Computed values

Task: estimate the DFT-HSE06 result for a (110) slab of Bi₂SnBa [Cmcm] (9.0 Å thick film).
Answer: electronic DOS in a window of about ±0.2 eV centered on the Fermi energy 0.516 states/eV per atom

Task: estimate the BEEF-vdW result for a (101) slab of Ag₄CoSc₅ [P4/mmm] (9.6 Å thick film).
Answer: electronic DOS in a window of about ±0.2 eV centered on the Fermi energy 1.072 states/eV per atom, spin polarization around the Fermi energy 8.75 % and highest spin moment of any atom 0.643 Bohr magnetons

Task: estimate the DFT-HSE06 result for a thin film exposing the (001) face of HfGe (ca. 10 Å thick, outermost germanium exchanged for lead).
Answer: electronic DOS in a window of about ±0.2 eV centered on the Fermi energy 0.446 states/eV per atom

Task: estimate the DFT-HSE06 result for a thin film exposing the (010) face of InTi₂Hf₃ (~13 Å thick ({110} of the parent tetragonal lattice), outermost Ti replaced by Al).
Answer: electronic DOS in a window of about ±0.2 eV centered on the Fermi energy 0.953 states/eV per atom